amorphous C46Si35B11N8 at 2.866 g/cm³ by r²SCAN+rVV10 (remark: a learned potential made the glass) -> Young's modulus 307 GPa, mean bond length ⟨d⟩ 1.818 Å, E$_{form}$ 0.0635 eV atom⁻¹, pressure P -1.7 GPa
Si$_{20}$C$_{15}$N$_{15}$H$_{50}$ glass (at.%, mass density 2.210 g cm⁻³) by r²SCAN+rVV10 (remark: a learned potential made the glass) -> Young's modulus 118 GPa, mean bond length ⟨d⟩ 1.787 Å, E$_{form}$ -0.293 eV atom⁻¹, pressure P 9.5 GPa
amorphous Si62N38 at 2.305 g/cm³ by r²SCAN+rVV10 (remark: a learned potential made the glass) -> Young's modulus 141 GPa, mean coordination number (MCN) 3.56, mean bond length ⟨d⟩ 1.991 Å, E$_{form}$ -0.531 eV atom⁻¹, pressure P -5.1 GPa
B$_{18}$C$_{65}$N$_{17}$ glass (mass density 3.642 g cm⁻³) by r²SCAN+rVV10 (remark: a learned potential made the glass) -> Young's modulus 925 GPa, mean coordination number (MCN) 3.95, mean bond length ⟨d⟩ 1.510 Å, E$_{form}$ 0.465 eV atom⁻¹, pressure P 53 GPa